HSE06 hybrid DFT run on interstitial H near the a-Hf0.5Zr0.5O2/a-SiO2 interface, 4.5 Å into the amorphous Hf0.5Zr0.5O2 from interface 1, bonded to 1 O at charge +2, bonded to 1 Hf + 1 Zr at charge -2 (remark: one site in one model; the glass itself may hold the carrier; this method missed its lab check) finished: thermodynamic transition level ε(+2/+1) relative to the valence band maximum of amorphous Hf0.5Zr0.5O2 = 0.25 eV, E_CBM(a-Hf0.5Zr0.5O2) − ε(+2/+1) = 5.06 eV, thermodynamic transition level ε(+2/+1) relative to the valence band maximum of amorphous SiO2 = 0.95 eV, E_CBM(a-SiO2) − ε(+2/+1) = 6.52 eV